compound  symmetry  method  volume [Å3/atom]
RuV2O5  P-1  r2SCAN+U  10.3